the gas-phase protolysis RuF5 + HCOOH → Ru(HCOO)F4 + HF; CCSD(T)//ωB97X-D3(BJ) (remark: the same calculation in ωB97M-V missed its lab check on transition metals' reaction enthalpies); reaction enthalpy ΔH_r (298 K) -105.4 kJ/mol
gas-phase ligand exchange Ru(acac)2(CO)2 + SiH(CH3)3 → RuH(acac)(CO)2 + Si(CH3)3(OC(CH3)(CHC(CH3)(O))), acac: acetylacetonate; PBE0-D3(BJ)//ωB97X-D3(BJ) (remark: not checked against measurements); reaction enthalpy ΔH_r (298 K) 2.8 kJ/mol